Calculated properties

At the HSE06+BSE level, monoclinic lead pyrotantalate in C2/m, monoclinic shows a BSE refractive index at 589 nm of 2.355.